DFT results

Na4MnPu3Se8 [R-3m] was studied in r2SCAN+rVV10, where its mean Bader charge (Na) equals 0.86 e, its mean Bader charge (Mn) equals 1.22 e, its mean Bader charge (Pu) equals 1.77 e and its mean Bader charge (Se) equals -1.24 e.
NOSc<sub>2</sub> [C2/c] was studied in r²SCAN, where its mean Bader charge (Sc) equals 1.76 e, its mean Bader charge (O) equals -1.53 e and its mean Bader charge (N) equals -1.99 e.
Co<sub>2</sub>In<sub>5</sub>Mg [P4<sub>2</sub>/m] was studied in r²SCAN, where its mean Bader charge (Mg) equals 1.51 e, its mean Bader charge (Co) equals -0.72 e and its mean Bader charge (In) equals -0.01 e.
Cu<sub>4</sub>Ga<sub>3</sub>GeY<sub>2</sub> [P-4m2] was studied in r²SCAN, where its mean Bader charge (Y) equals 1.73 e, its mean Bader charge (Cu) equals -0.54 e, its mean Bader charge (Ga) equals -0.28 e and its mean Bader charge (Ge) equals -0.46 e.